{"formula": "ordered In0.8Ga0.2P", "sg": "Cm", "case": "-3% (010) biaxial strain", "xc": "DFT (LDA)", "hole conductivity effective mass (directional harmonic mean) [m0]": 0.169, "strain energy [meV atom⁻¹]": 19.83, "average in-plane stress (σxx + σyy)/2 (tensile > 0) [GPa]": -4.466}
{"formula": "ordered Al0.5In0.5GaS3", "sg": "R3", "xc": "PBE+D3(BJ)", "hole conductivity effective mass (directional harmonic mean) [m0]": 0.621}
{"formula": "MgO2Sr", "sg": "P4/mmm", "xc": "r2SCAN+rVV10", "hole conductivity effective mass (directional harmonic mean) [m0]": 1.053}
{"formula": "HfPtSi", "sg": "F-43m", "xc": "DFT-PBE", "hole conductivity effective mass (directional harmonic mean) [m0]": 0.419, "Hill-averaged shear modulus GH [GPa]": 64.70, "Young's modulus (Voigt–Reuss–Hill average) [GPa]": 171.2, "C11 [GPa]": 224.1, "C12 [GPa]": 129.9}
{"formula": "Sn2WSiO8", "sg": "R3m", "case": "at 0.5 GPa", "xc": "WC", "hole conductivity effective mass (directional harmonic mean) [m0]": 3.019}
{"formula": "ordered In0.5Ga0.5Se", "sg": "P-6m2", "xc": "DFT (LDA)", "remark": "doubtful: the gap is so narrow that the bands may be inverted", "hole conductivity effective mass (directional harmonic mean) [m0]": 0.087}
{"formula": "ordered Rb0.5K0.5H2N", "sg": "Pm", "xc": "DFT (LDA)", "hole conductivity effective mass (directional harmonic mean) [m0]": 1.417}
{"formula": "Ge2Sc2Te5", "sg": "P-3m1", "case": "under 6 GPa pressure", "xc": "rev-vdW-DF2", "remark": "doubtful: the gap is so narrow that the bands may be inverted", "hole conductivity effective mass (directional harmonic mean) [m0]": 0.234}
{"formula": "CSn", "sg": "P3m1", "xc": "DFT-PBE", "hole conductivity effective mass (directional harmonic mean) [m0]": 0.179}
{"formula": "LiAuCl2", "sg": "R-3m", "xc": "PBE+D3(BJ)", "hole conductivity effective mass (directional harmonic mean) [m0]": 0.933}
{"formula": "corundum-type In2O3", "sg": "R-3c", "case": "+1.5% uniaxial strain along [0001]", "xc": "DFT-PBE", "remark": "doubtful", "hole conductivity effective mass (directional harmonic mean) [m0]": 1.615}
{"formula": "Bi3Ca2Mg4P", "sg": "P3m1", "xc": "DFT-r2SCAN", "hole conductivity effective mass (directional harmonic mean) [m0]": 0.198}
{"formula": "ordered SrTi0.5Zr0.5O3", "sg": "I4/m", "xc": "DFT-PBE", "remark": "doubtful", "hole conductivity effective mass (directional harmonic mean) [m0]": 2.060}
{"formula": "BrGeI2Rb", "sg": "Cm", "case": "+3.6% uniaxial deformation along [001]", "xc": "DFT-PBEsol", "hole conductivity effective mass (directional harmonic mean) [m0]": 0.162, "longitudinal stress in uniaxial tension (+) or compression (−) [GPa]": 0.576}
{"formula": "O9Pb3Ti2Zr", "sg": "Pmm2", "case": "under biaxial strain of +2% in the (001) plane, other dimensions fixed", "xc": "GLLB-SC", "remark": "doubtful", "hole conductivity effective mass (directional harmonic mean) [m0]": 0.690}
{"formula": "ordered In0.5Al1.5O3", "sg": "Cm", "xc": "BLYP", "remark": "doubtful", "hole conductivity effective mass (directional harmonic mean) [m0]": 1.532}
{"formula": "B2O7PbSc2", "sg": "R32", "xc": "DFT-PBE", "remark": "doubtful", "hole conductivity effective mass (directional harmonic mean) [m0]": 7.551}
{"formula": "ordered LiGa0.5Al0.5O2", "sg": "C2221", "case": "+2% (001) biaxial strain", "xc": "DFT-PBE", "hole conductivity effective mass (directional harmonic mean) [m0]": 2.748, "strain energy [meV atom⁻¹]": 3.711, "average in-plane stress (σxx + σyy)/2 (tensile > 0) [GPa]": 2.923}
{"formula": "NbO10Ta2V", "sg": "Pm", "case": "under biaxial strain of +2% in the (100) plane, other dimensions fixed", "xc": "DFT-PBE", "hole conductivity effective mass (directional harmonic mean) [m0]": 3.152, "strain energy [meV atom⁻¹]": 14.18, "average in-plane stress (σxx + σyy)/2 (tensile > 0) [GPa]": 8.246}
{"formula": "AlO6Sr2Ta", "sg": "P4/mmm", "xc": "DFT-PBEsol", "remark": "doubtful", "hole conductivity effective mass (directional harmonic mean) [m0]": 1.216}
{"formula": "YScGaN3", "sg": "P3m1", "xc": "DFT-PBE", "hole conductivity effective mass (directional harmonic mean) [m0]": 0.669}
{"formula": "ordered InP0.75As0.25", "sg": "Cm", "xc": "DFT-PBEsol", "hole conductivity effective mass (directional harmonic mean) [m0]": 0.089}
{"formula": "ordered W0.25Mo0.75S2", "case": "nanosheet, +4.5% uniaxial strain along the shortest lattice vector", "xc": "DFT-PBE", "hole conductivity effective mass (directional harmonic mean) [m0]": 1.955}
{"formula": "ordered Ga0.625Al0.375Se", "sg": "P3m1", "xc": "r2SCAN+rVV10", "hole conductivity effective mass (directional harmonic mean) [m0]": 0.412}
{"formula": "ordered PtZr0.5Ti0.5S4", "case": "nanosheet", "xc": "rVV10", "hole conductivity effective mass (directional harmonic mean) [m0]": 0.601}
{"formula": "FeGa3", "sg": "P42/mnm", "case": "+2.4% (001) biaxial strain", "xc": "DFT-PBEsol", "remark": "doubtful: the gap is so narrow that the bands may be inverted", "hole conductivity effective mass (directional harmonic mean) [m0]": 0.595}
{"formula": "O2Ti", "sg": "P6222", "xc": "DFT-PBEsol", "remark": "doubtful", "hole conductivity effective mass (directional harmonic mean) [m0]": 1.652, "measured": "O2Ti (anatase, I41/amd): hole mass = 0.8 m_e (298 K)"}
{"formula": "Au8O3S", "sg": "P-42m", "xc": "DFT-PBEsol", "hole conductivity effective mass (directional harmonic mean) [m0]": 0.249}
{"formula": "Ga4P3As", "sg": "Cm", "case": "-3% uniaxial strain along [010]", "xc": "SCAN", "hole conductivity effective mass (directional harmonic mean) [m0]": 0.193}
{"formula": "Al2BN3", "sg": "P3m1", "case": "at 6 GPa", "xc": "mBJ", "hole conductivity effective mass (directional harmonic mean) [m0]": 0.907}
{"formula": "Sr2ScTaO6", "sg": "P4/mmm", "xc": "DFT-PBE", "remark": "doubtful", "hole conductivity effective mass (directional harmonic mean) [m0]": 1.458}
{"formula": "MgMnS2", "sg": "P-4m2", "xc": "r2SCAN+rVV10", "hole conductivity effective mass (directional harmonic mean) [m0]": 1.622, "maximum spin magnetic moment on a single atom [μB]": 4.139}